DFT results

At the r2SCAN on HSE06 geometries level, Al on Hf's site next to Ti on Hf's site in HfO2 in Pca21 (charge 0, spin 1/2, about C1 symmetry, nucleus: O with 1 Al at 1.88 Å, 1 Hf at 2.23 Å and 1 Ti at 2.70 Å, with the most spin) (remark: a lower, rearranged state exists; the electron may be partly the host's own) shows a ¹⁷O NQCC of -10.9 MHz and a net spin within the atom's Voronoi cell of 0.684 electrons.
At the PBEsol on HSE06 geometries level, a substitutional Hf impurity at the Zr site adjacent to a substitutional Mg impurity at the Zr site in monoclinic ZrO2 (charge -1, spin 1/2, about C1 symmetry, nucleus: O with 1 Hf at 2.05 Å and 2 Zr at 2.08 to 2.21 Å, 2.68 Å from the atom with the most spin) (remark: this charge is never the stable one; the sign means little, as η is near 1) shows a ¹⁷O NQCC of -1.56 MHz.
At the PBEsol on HSE06 geometries level, a substitutional N impurity at the O site adjacent to a substitutional Si impurity at the Al site in theta-Al2O3 in C2/m, #12 (charge +1, spin 1/2, on the Al site with 4 O at a mean 1.77 Å and the O site with 3 Al at a mean 1.79 Å, about C1 symmetry, nucleus: O with 1 Si at 1.64 Å and 2 Al at 1.97 to 1.98 Å, 2.69 Å from the atom with the most spin) (remark: the sign means little, as η is near 1) shows a ¹⁷O NQCC of -3.62 MHz.
At the r2SCAN on HSE06 geometries level, a substitutional W impurity at the Hf site adjacent to the H interstitial in ordered Hf0.5Zr0.5O2 in Pc, #7 (polar orthorhombic phase, Hf and Zr in alternate (001) planes, charge -2, spin 1/2, about C1 symmetry, nucleus: O with 1 Hf at 2.04 Å, 1 W at 2.06 Å, 1 Zr at 2.06 Å and 1 H at 2.20 Å, 2.06 Å from the atom with the most spin) shows a ¹⁷O NQCC of -2.84 MHz and a net spin within the atom's Voronoi cell of 0.043 electrons.